First-principles data

The reaction O-SiH2(NHtBu)* + NH3 → O-SiH(NH2)(NHtBu)* + H2 (co-reactant's ligand exchange; following O-H* + SiH2(NHtBu)2 → O-SiH2(NHtBu)* + tBuNH2; the grafted Si is bonded to one O of the surface) on low-cristobalite SiO₂(101) carrying 4.9 single (Q³) SiOH groups per 100 Å² (1.63 nm² surface cell) was studied in transition-state theory on r2SCAN+rVV10 (remark: this method missed its lab check on barriers; a higher saddle may lie on the way), where its log10 of the reaction rate per free site (s⁻¹) from the gas phase at 1 Torr and 100 °C equals -10.0, its log10 of the reaction rate per free site (s⁻¹) from the gas phase at 1 Torr and 200 °C equals -7.7, its log10 of the reaction rate per free site (s⁻¹) from the gas phase at 1 Torr and 300 °C equals -6.2, its log10 of the reaction rate per free site (s⁻¹) from the gas phase at 1 Torr and 400 °C equals -5.2, its base-10 log of the elementary-step rate constant, in s⁻¹, from the adsorbed initial state at 100 °C equals -7.9 and its base-10 log of the elementary-step rate constant, in s⁻¹, from the adsorbed initial state at 200 °C equals -4.0.

Within transition-state theory on RPBE//r2SCAN+rVV10, the etch step Cl2(g) → Cl (near the surface, with no covalent bond to it) + Cl (on the site's own Si), with the surface's Si-Cl parted, which frees Cl, where Cl isn't free, but shares its unpaired electron with Cl, 2.6 Å away (the first reaction of Cl2 near the Si-N back bond (to *N) of (*N)2(*NH)SiCl) on β-phase Si₃N₄(0001) with surface densities of 6.0 nm⁻² for chlorine and 6.0 nm⁻² for NH (surface unit cell of 1.50 nm²) (remark: r2SCAN+rVV10 missed its lab check on barriers; a spin crossing wasn't calculated; another bond may react more easily; its electronic state is in doubt) is found to have a log10 of the reaction rate per free site (s⁻¹) from the gas at 1 Torr and 25 °C of -62.2, a log10 of the reaction rate per free site (s⁻¹) from the gas at 1 Torr and 250 °C of -34.3 and a log10 of the reaction rate per free site (s⁻¹) from the gas at 1 Torr and 600 °C of -19.3.